First-principles data

We ran r²SCAN ΔSCF on r²SCAN+rVV10 geometries on a Hf atom (in F4Hf; bonded to 4 F, and to Cl of the surface) of reacted HfF4 (turned into ClF4Hf (with Cl from the slab, on Si)) on Si(100)-(2×1), with one Cl on each dimer atom (coverage 0.85 per nm²) (remark: not checked against measurements; other products may be lower; less sure for a transition metal in a compound) and found that its initial-state Hf 4f7/2 chemical shift referenced to Hf bonded to 4 F atoms in the free HfF4 molecule is -0.22 eV. When a surface Hf atom (bonded to 4 F and 4 O; 2.2 Å below the adsorbate-free surface's top heavy atom; one of 2 alike) beside reacted HfI4 (split into HfI3 (on F) and I (on Hf)) on fluorinated monoclinic HfO2(-111), with 18.3 F per nm² (coverage 0.76 per nm²) is calculated with r²SCAN ΔSCF on r²SCAN+rVV10 geometries (remark: its lab check passed, but had no case like this; the surface is metastable, as it has a lower form; other products may be lower; less sure for a transition metal in a compound), the initial-state contribution to the Hf 4f7/2 core-level shift relative to the substrate peak is 0.65 eV.